Sc2Pd2Ga [Immm] by r2SCAN → per-atom electron population of the occupied Sc(3d) states 1.7, band center ε_3d − EF of occupied Sc states -2.22 eV, per-atom electron population of the occupied Pd(4d) states 9.2, band center ε_4d − EF of occupied Pd states -3.88 eV, per-atom electron population of the occupied Ga(4s) states 1.3, band center ε_4s − EF of occupied Ga states -6.82 eV
La3 Ru3 Zn1 [P2₁/m] by r2SCAN → per-atom electron population of the occupied La(5d) states 2.2, band center ε_5d − EF of occupied La states -2.08 eV, per-atom electron population of the occupied La(4f) states 0.2, band center ε_4f − EF of occupied La states -1.48 eV, per-atom electron population of the occupied Ru(4d) states 7.4, band center ε_4d − EF of occupied Ru states -1.90 eV
NaC₂O₃N₂H₃ [P2₁/m] by r2SCAN → per-atom electron population of the occupied H(1s) states 0.6, centre of gravity of the occupied H 1s states with respect to the top of the valence band -7.28 eV
F18 P2 Pb1 Xe3 [C2/m] by r2SCAN+rVV10 → per-atom electron population of the occupied Pb(6s) states 1.9, centre of gravity of the occupied Pb 6s states with respect to the top of the valence band -3.72 eV, per-atom electron population of the occupied Pb(6p) states 0.6, centre of gravity of the occupied Pb 6p states with respect to the top of the valence band -3.99 eV, per-atom electron population of the occupied P(3p) states 0.8, centre of gravity of the occupied P 3p states with respect to the top of the valence band -5.83 eV
F6 In1 K1 Zr1 [P-31c] by r2SCAN → per-atom electron population of the occupied K(3p) states 6.0, centre of gravity of the occupied K 3p states with respect to the top of the valence band -11.91 eV, per-atom electron population of the occupied In(5s) states 1.9, centre of gravity of the occupied In 5s states with respect to the top of the valence band -0.97 eV, per-atom electron population of the occupied In(5p) states 0.3, centre of gravity of the occupied In 5p states with respect to the top of the valence band -4.30 eV
Al1 B2 Fe5 Ti2 [P4/mbm] by r2SCAN → per-atom electron population of the occupied B(2p) states 2.7, band center ε_2p − EF of occupied B states -4.19 eV
Cl5 Cu1 In1 K1 [C2/c] by r2SCAN+rVV10 → per-atom electron population of the occupied In(5p) states 1.4, per-atom electron population of the occupied Cl(3p) states 5.5, centre of gravity of the occupied Cl 3p states with respect to the top of the valence band -3.68 eV
Ba3 Cd1 O9 Tc2 [P-3m1] by r2SCAN → per-atom electron population of the occupied Ba(5p) states 5.9, centre of gravity of the occupied Ba 5p states with respect to the top of the valence band -12.04 eV, per-atom electron population of the occupied Cd(4d) states 9.9, centre of gravity of the occupied Cd 4d states with respect to the top of the valence band -7.95 eV, per-atom electron population of the occupied Tc(4d) states 4.6, centre of gravity of the occupied Tc 4d states with respect to the top of the valence band -4.40 eV
C₃H₈N₄O₂ [P2₁/c] by r2SCAN+rVV10 → per-atom electron population of the occupied C(2p) states 2.7, centre of gravity of the occupied C 2p states with respect to the top of the valence band -4.75 eV, per-atom electron population of the occupied H(1s) states 0.6, centre of gravity of the occupied H 1s states with respect to the top of the valence band -5.48 eV, per-atom electron population of the occupied O(2p) states 4.5, centre of gravity of the occupied O 2p states with respect to the top of the valence band -3.03 eV
Rh1 Sb1 Se1 [P2₁3] by r2SCAN → per-atom electron population of the occupied Se(4p) states 4.4, centre of gravity of the occupied Se 4p states with respect to the top of the valence band -3.59 eV
delafossite CuCoO₂ [R-3m] by r2SCAN+U → per-atom electron population of the occupied Cu(3d) states 9.6, centre of gravity of the occupied Cu 3d states with respect to the top of the valence band -1.78 eV, per-atom electron population of the occupied Co(3d) states 7.2, centre of gravity of the occupied Co 3d states with respect to the top of the valence band -2.93 eV, per-atom electron population of the occupied O(2p) states 5.0, centre of gravity of the occupied O 2p states with respect to the top of the valence band -4.98 eV
Fe1 Si1 Ta4 [P4/mcc] by r2SCAN → per-atom electron population of the occupied Ta(5d) states 4.0, band center ε_5d − EF of occupied Ta states -2.27 eV, per-atom electron population of the occupied Fe(3d) states 6.7, band center ε_3d − EF of occupied Fe states -2.50 eV, per-atom electron population of the occupied Si(3p) states 3.0, band center ε_3p − EF of occupied Si states -4.27 eV
Al2 Ca1 Pt1 [Cmcm] by r2SCAN → per-atom electron population of the occupied Pt(5d) states 9.1, band center ε_5d − EF of occupied Pt states -4.10 eV, per-atom electron population of the occupied Al(3p) states 2.4, band center ε_3p − EF of occupied Al states -2.98 eV
K1 Se2 V1 [R-3m] by r2SCAN → per-atom electron population of the occupied K(3p) states 6.0, centre of gravity of the occupied K 3p states with respect to the top of the valence band -14.30 eV, per-atom electron population of the occupied V(3d) states 3.6, centre of gravity of the occupied V 3d states with respect to the top of the valence band -1.66 eV, per-atom electron population of the occupied Se(4p) states 4.9, centre of gravity of the occupied Se 4p states with respect to the top of the valence band -2.59 eV
K2 Sn1 Te4 Zn1 [I-42m] by r2SCAN+rVV10 → per-atom electron population of the occupied K(3p) states 6.0, centre of gravity of the occupied K 3p states with respect to the top of the valence band -13.87 eV, per-atom electron population of the occupied Zn(3d) states 10, centre of gravity of the occupied Zn 3d states with respect to the top of the valence band -6.46 eV, per-atom electron population of the occupied Sn(5s) states 1.4, centre of gravity of the occupied Sn 5s states with respect to the top of the valence band -7.62 eV
F2 K1 O2 [C2/m] by r2SCAN+rVV10 → per-atom electron population of the occupied K(3p) states 6.0, centre of gravity of the occupied K 3p states with respect to the top of the valence band -9.47 eV, per-atom electron population of the occupied O(2p) states 3.5, centre of gravity of the occupied O 2p states with respect to the top of the valence band -6.23 eV, per-atom electron population of the occupied F(2p) states 5.6, centre of gravity of the occupied F 2p states with respect to the top of the valence band -0.74 eV
C₁₄H₁₃N₅O₅S [P-1] by r2SCAN+rVV10 → per-atom electron population of the occupied N(2p) states 3.5, centre of gravity of the occupied N 2p states with respect to the top of the valence band -5.57 eV, per-atom electron population of the occupied S(3p) states 1.5, centre of gravity of the occupied S 3p states with respect to the top of the valence band -7.88 eV
La2Ga5Al3 [Ibam] by r2SCAN → per-atom electron population of the occupied Ga(4p) states 2.1, band center ε_4p − EF of occupied Ga states -3.60 eV, per-atom electron population of the occupied Al(3p) states 2.0, band center ε_3p − EF of occupied Al states -3.93 eV
C₁₄H₁₄S₂ [P2₁] by r2SCAN+rVV10 → per-atom electron population of the occupied C(2p) states 3.1, centre of gravity of the occupied C 2p states with respect to the top of the valence band -5.04 eV, per-atom electron population of the occupied H(1s) states 0.7, centre of gravity of the occupied H 1s states with respect to the top of the valence band -5.30 eV, per-atom electron population of the occupied S(3p) states 4.1, centre of gravity of the occupied S 3p states with respect to the top of the valence band -3.27 eV
ilmenite-type manganese metastannate by r2SCAN+U → per-atom electron population of the occupied O(2p) states 5.1, centre of gravity of the occupied O 2p states with respect to the top of the valence band -3.47 eV
CsAg2ClF2 [P21/m] by r2SCAN+rVV10 → per-atom electron population of the occupied Cs(5p) states 5.9, centre of gravity of the occupied Cs 5p states with respect to the top of the valence band -6.08 eV, per-atom electron population of the occupied Ag(4d) states 9.9, centre of gravity of the occupied Ag 4d states with respect to the top of the valence band -1.82 eV, per-atom electron population of the occupied Cl(3p) states 5.5, centre of gravity of the occupied Cl 3p states with respect to the top of the valence band -2.47 eV
Au1 In3 Pt2 Y3 [P-62m] by r2SCAN → per-atom electron population of the occupied Y(4d) states 2.0, band center ε_4d − EF of occupied Y states -2.50 eV, per-atom electron population of the occupied Pt(5d) states 9.0, band center ε_5d − EF of occupied Pt states -3.30 eV, per-atom electron population of the occupied Au(5d) states 9.5, band center ε_5d − EF of occupied Au states -5.25 eV
Hg3(PO4)Cl [P213] by r2SCAN → per-atom electron population of the occupied Hg(5d) states 9.9, centre of gravity of the occupied Hg 5d states with respect to the top of the valence band -5.27 eV, per-atom electron population of the occupied P(3p) states 1.0, centre of gravity of the occupied P 3p states with respect to the top of the valence band -4.99 eV, per-atom electron population of the occupied O(2p) states 5.1, centre of gravity of the occupied O 2p states with respect to the top of the valence band -2.95 eV
Cl5 Cu1 Mn1 Rb2 [Cmc2₁] by r2SCAN+U+rVV10 → per-atom electron population of the occupied Rb(4p) states 6.0, centre of gravity of the occupied Rb 4p states with respect to the top of the valence band -10.96 eV, per-atom electron population of the occupied Cu(3d) states 9.9, centre of gravity of the occupied Cu 3d states with respect to the top of the valence band -0.78 eV, per-atom electron population of the occupied Mn(3d) states 5.2, centre of gravity of the occupied Mn 3d states with respect to the top of the valence band -4.72 eV
Ba1 Bi2 Cd1 Mg1 [P3m1] by r2SCAN+rVV10 → per-atom electron population of the occupied Ba(5p) states 6.0, centre of gravity of the occupied Ba 5p states with respect to the top of the valence band -13.95 eV, per-atom electron population of the occupied Cd(4d) states 10, centre of gravity of the occupied Cd 4d states with respect to the top of the valence band -9.00 eV, per-atom electron population of the occupied Bi(6s) states 1.8, centre of gravity of the occupied Bi 6s states with respect to the top of the valence band -10.69 eV
LuAl3(BO3)4 [R32] by r2SCAN → per-atom electron population of the occupied B(2p) states 1.0, centre of gravity of the occupied B 2p states with respect to the top of the valence band -4.74 eV, per-atom electron population of the occupied O(2p) states 5.0, centre of gravity of the occupied O 2p states with respect to the top of the valence band -2.98 eV
C4H8Br2N4 [P21/c] by r2SCAN+rVV10 → per-atom electron population of the occupied Br(4p) states 5.4, centre of gravity of the occupied Br 4p states with respect to the top of the valence band -1.03 eV
Al1 Cr1 Fe1 W1 [F-43m] by r2SCAN → per-atom electron population of the occupied W(5d) states 4.9, band center ε_5d − EF of occupied W states -3.04 eV, per-atom electron population of the occupied Cr(3d) states 5.3, band center ε_3d − EF of occupied Cr states -1.82 eV, per-atom electron population of the occupied Fe(3d) states 6.9, band center ε_3d − EF of occupied Fe states -2.43 eV
Ni8 Pd1 Sc3 [R3m] by r2SCAN → per-atom electron population of the occupied Sc(3d) states 1.9, band center ε_3d − EF of occupied Sc states -2.39 eV, per-atom electron population of the occupied Ni(3d) states 8.9, band center ε_3d − EF of occupied Ni states -1.98 eV, per-atom electron population of the occupied Pd(4d) states 9.4, band center ε_4d − EF of occupied Pd states -2.97 eV
Ag1 Mg1 Si2 Sr1 [I-4m2] by r2SCAN → per-atom electron population of the occupied Ag(4d) states 9.8, band center ε_4d − EF of occupied Ag states -5.31 eV, per-atom electron population of the occupied Si(3p) states 3.8, band center ε_3p − EF of occupied Si states -2.64 eV
Co2 Nb1 V1 [P4/mmm] by r2SCAN → per-atom electron population of the occupied Nb(4d) states 4.4, band center ε_4d − EF of occupied Nb states -2.61 eV, per-atom electron population of the occupied V(3d) states 3.9, band center ε_3d − EF of occupied V states -2.00 eV, per-atom electron population of the occupied Co(3d) states 7.7, band center ε_3d − EF of occupied Co states -2.71 eV
Ba2 Mg1 Pt2 [Ibam] by r2SCAN → per-atom electron population of the occupied Ba(5p) states 6.0, band center ε_5p − EF of occupied Ba states -13.71 eV, per-atom electron population of the occupied Pt(5d) states 9.6, band center ε_5d − EF of occupied Pt states -2.68 eV